First-principles data

compound	case	functional	remark	decadic logarithm of the uptake rate ratio r(Mo(110))/r(Si3N4) at 150 °C	decadic logarithm of the uptake rate ratio r(Mo(110))/r(Si3N4) at 250 °C	decadic logarithm of the uptake rate ratio r(Mo(110))/r(Si3N4) at 350 °C
bare Mo(110) versus amorphous Si3N4 with 4.3 NH2 and 4.3 NH per nm²	initial uptake of bis(cyclopentadienyl)dihydridomolybdenum after the inhibitor aniline (100 Pa; a full layer wherever it stays), precursor at 10 Pa	transition-state theory on optB88-vdW//r²SCAN+rVV10 (no better than guessing on published processes)	r2SCAN+rVV10 missed its lab check on sticking probabilities; first steps on ideal surfaces, not a film's selectivity; one patch of a glass that a learned potential made; the slab has a lower form; this approach missed its lab check on selectivity; uptake on Mo(110) is rough	-2.6	-2.0	-1.6